disordered RuO2 layer on Ru(0001), with 3.8 OH per nm² (a model of ruthenium's native oxide), reaction MoOF4 → MoOF3* + F*, 1.57 nm² supercell by optB88-vdW//r2SCAN+rVV10 (remark: not checked against measurements; its electronic state is in doubt; one patch of a glass that a learned potential made) -> ΔE, separated reactants → adsorbed products -0.99 eV
amorphous Si3N4 with 4.3 NH2 and 4.3 NH per 100 Å² of surface, reaction [C2H3O2]* + MoOF4 → F* + [C2H3O2]MoOF3 at a full inhibitor layer of acetic acid (bound by AcOH + NH2* → C2H3O2* + NH3; 4.3 per nm²), 1.16 nm² supercell by rev-vdW-DF2//r2SCAN+rVV10 (remark: not checked against measurements; its edge-sharing tetrahedra may be unusually reactive; one patch of a glass that a learned potential made; the slab has a lower form) -> E(separated products) − E(separated reactants) -0.17 eV
bare Ru(0001), reaction RuCp2 → C10H9Ru* + H* (by C-H scission; RuCp2 = bis(cyclopentadienyl)ruthenium), 1.01 nm² cell by rev-vdW-DF2//r2SCAN+rVV10 (remark: not checked against measurements) -> ΔE, separated reactants → adsorbed products -2.27 eV
Si44N62H26 supercell representing amorphous SiN:H with 20 at% H, reaction Si-H + HF → Si-F + H2 of one molecule with one Si-H bond, one site selected for low final-state energy, d(Si–H) = 1.49 Å, attacked Si with 1 H and 3 N neighbors, leaving H with 1 Si by r2SCAN+rVV10 (remark: this method missed its lab check on reaction energies; the glass is a bond-switching model) -> overall reaction energy from the separated molecule and glass to the reacted glass and gaseous by-product (negative if exothermic) -1.69 eV
CH3NC(CH3)NCH(ads) → CH3NC(CH3)NC(ads) + H(ads) on RhAl(110) with mixed Al/Rh termination by r2SCAN+rVV10//rev-vdW-DF2 (remark: not checked against measurements) -> ΔrE for separately adsorbed species 0.00 eV
Hf2Si2O5N2 in non-crystalline form, reaction Hf-N + NH3 → Hf-NH2 + H-N of one molecule with one Hf-N bond, mean value for 3 representative bonds by rev-vdW-DF2 on r2SCAN+rVV10 geometries (remark: the same calculation in r2SCAN+rVV10 missed its lab check on reaction energies; a learned potential made the glass; the search is unsure in glasses with a metal; at some sites the attacked bond doesn't fully break; at some sites it includes a lasting rearrangement of the glass) -> net reaction energy E_rxn (reference: molecule in vacuum and empty glass matrix, negative values favorable) 0.64 eV
splitting of surface-bound Ta(NH2)Cl4 into surface-bound TaCl4 and NH2 on the nitrogen-terminated (10-11) face of the epsilon phase of TaN by RPBE//rev-vdW-DF2 (remark: this method puts whole depositions too far uphill; a bond is so stretched that an adsorbate may be little more than its pieces) -> ΔrE for separately adsorbed species -1.19 eV
methylated a-SiO2 (SiOCH model) with 2.8 Si-CH3 and 1.4 OH per nm², reaction O-H* + butanal → O-(butanal·H)*, 1.45 nm² supercell by optB88-vdW//r2SCAN+rVV10 (remark: not checked against measurements; one patch of a glass that a learned potential made; the slab may have a lower form) -> ΔE, separated reactants → adsorbed products -0.87 eV
reaction Mo(CH3NCH2)(N(CH3)2)3* → Mo(N(CH3)2)3* + CH3NCH2* on Mo(321) by optB88-vdW//rev-vdW-DF2 (remark: this method puts whole depositions too far uphill) -> ΔrE for separately adsorbed species -1.62 eV
the reaction IrO(MeCp)* → IrO* + (MeCp)* on Ir(211) by r2SCAN+rVV10//rev-vdW-DF2 (remark: this method puts whole depositions too far uphill) -> ΔrE for separately adsorbed species -1.03 eV
bare W(110), reaction WOCl4 → WOCl* + Cl* + Cl* + Cl* (in which further bonds part too), 1.13 nm² cell by rev-vdW-DF2//r2SCAN+rVV10 (remark: not checked against measurements; other bonds change too) -> ΔEr for forming the adsorbed products from the non-interacting reactants, with the surface annealed -6.68 eV
clean Ge(001)-2×1, reaction C (second layer) + Ge (top layer) → C (top layer) + Ge (second layer) (direct exchange between the top two layers; the two bonded atoms swap places directly, with no adatom or vacancy to help), 2.56 nm² cell by r2SCAN+rVV10 (remark: not checked against measurements) -> E_rxn -0.19 eV
CoH* + H* -> Co* + H2* on CoSi(100) (Co/Si termination) by optB88-vdW//rev-vdW-DF2 (remark: this method puts whole depositions too far uphill) -> ΔrE for separately adsorbed species 0.22 eV
hydroxylated m-ZrO2(-111) surface (4.5 bridging OH/nm²), reaction C4H10O3P* + H2O → BuPO3H2 + OH* at a full inhibitor layer of butylphosphonic acid (bound by BuPO3H2 + OH* → PC4H10O3* + H2O; 4.5 per nm²), 1.33 nm² supercell by r2SCAN+rVV10 (remark: this method missed its lab check on layers' densities and losses; other bonds change too; the reference surface relaxed to a lower form) -> E(separated products) − E(separated reactants) 1.90 eV, desorption energy of the gaseous by-product 1.58 eV
dissociation of adsorbed SiH2CH3 into adsorbed CH3 and SiH2 on the Si-terminated CoSi2(111) surface by RPBE//rev-vdW-DF2 (remark: not checked against measurements) -> ΔrE for separately adsorbed species 0.04 eV
CH2CNCH2* → CH2N* + CH2C* on Al-terminated θ-CuAl2(001) by RPBE//rev-vdW-DF2 (remark: not checked against measurements; the surface itself rearranges) -> ΔrE for separately adsorbed species 0.00 eV
Cl/Si0.5Ge0.5(100)-(2×1) (two Cl per dimer, one on each atom), reaction Cl* + Si2H6 → SiH3* + SiH3Cl, 1.22 nm² supercell by r2SCAN+rVV10 (remark: not checked against measurements; one random arrangement of the alloy) -> ΔE, separated reactants → adsorbed products -0.68 eV, E(separated products) − E(separated reactants) -0.67 eV, desorption energy of the gaseous by-product 0.01 eV
the reaction Al(C2H5)I* → Al(C2H5)* + I* on Al/Sc-terminated Al3Sc(111) by RPBE//rev-vdW-DF2 (remark: this method puts whole depositions too far uphill) -> ΔrE for separately adsorbed species -0.13 eV
Ge(100)-(2×1):H with one H per dimer atom, reaction SiH4 → SiH3* + H*, 1.28 nm² supercell by HSE06-D3(BJ)//r2SCAN+rVV10 (remark: not checked against measurements) -> ΔE, separated reactants → adsorbed products -0.27 eV
La2Si2O7 in non-crystalline form, reaction La-O + HF → La-F + H-O of one molecule with one La-O bond, one typical reaction site, bond length 2.51 Å, first shell of the attacked La: 7 O, of the leaving O: 1 Si and 2 La at 97° and 136° to the bond by PBE0-D3(BJ) on r2SCAN+rVV10 geometries (remark: the same calculation in r2SCAN+rVV10 missed its lab check on reaction energies; a learned potential made the glass; other bonds change too; the search is unsure in glasses with a metal; the molecule falls apart with no barrier) -> net reaction energy E_rxn (reference: molecule in vacuum and empty glass matrix, negative values favorable) -0.81 eV
dissociation of Al(N(CH3)2)2Br* into Al(N(CH3)2)Br* and N(CH3)2* on Al-terminated γ-TiAl(110) by rev-vdW-DF2 (remark: this method puts whole depositions too far uphill) -> ΔrE for separately adsorbed species 0.09 eV
bare Cu(111) slab, reaction MoCp2H2 → MoH2(C5H5)* + C5H5* (MoCp2H2 = bis(cyclopentadienyl)dihydridomolybdenum), 0.88 nm² supercell by RPBE//r2SCAN+rVV10 (remark: not checked against measurements) -> ΔEr for forming the adsorbed products from the non-interacting reactants, with the surface annealed 1.35 eV
HfI2* → HfI* + I* on Si-terminated HfSi(210) (b < c < a) by rev-vdW-DF2 (remark: this method puts whole depositions too far uphill) -> ΔrE for separately adsorbed species 1.01 eV
the reaction BBB* → B2* + B* on Si-terminated NbSi2(10-12) by optB88-vdW//rev-vdW-DF2 (remark: not checked against measurements; the surface itself rearranges) -> ΔrE for separately adsorbed species -0.19 eV